Simulation summary

[PET-OMAD-S (machine-learned potential)] trigonal MoAl₂Ba₃O₉ (P-3m1, No. 164), pressure: 4 GPa (remark: without LO-TO splitting): highest zone-center phonon frequency = 745 cm⁻¹
[DFT-PBEsol] tetragonal Cr₃VMo₂Nb₂C₄ (I4mm, No. 107): volume = 11.1 Å³ per atom
[DFT-HSE06] trigonal ordered Ga₀.₂₅Al₀.₇₅As₀.₅Sb₀.₅ (P3m1, No. 156): lowest optical phonon at the zone centre (negative if imaginary) = 45.91 cm⁻¹
[HSE03] rhombohedral AuNa₄RbP₂ (R-3m, No. 166): computed smallest direct gap = 1.220 eV, hole mass (harmonic mean over directions) = 0.580 m_e, shear modulus (Hill average) = 11.48 GPa, Young's modulus (Hill average) = 29.16 GPa, elastic constant C11 = 53.12 GPa, elastic constant C12 = 21.81 GPa
[DFT-r2SCAN] rhombohedral SnY₂S (R-3m, No. 166), lattice parameters set to Y₂GeS values: density of states within about 0.2 eV of the Fermi level = 0.377 states/eV per atom, mean Fermi velocity = 4.440 10⁵ m/s
[HSE12s] tetragonal Rh₂SrAs₂ (I4/mmm, No. 139): density of states within about 0.2 eV of the Fermi level = 0.352 states/eV per atom
[MACE-MPA-0 (machine-learned potential)] trigonal Au₉Nb₂Ti (P-3m1, No. 164): shear modulus (Hill average) = 21.76 GPa, Young's modulus (Hill average) = 62.19 GPa, elastic constant C11 = 188.3 GPa, elastic constant C12 = 131.1 GPa, elastic constant C13 = 121.4 GPa, elastic constant C33 = 195.0 GPa
[PET-OMat-S (machine-learned potential)] tetragonal Na₂GeN₂ (I4/mmm, No. 139): formation energy = 0.07 eV per atom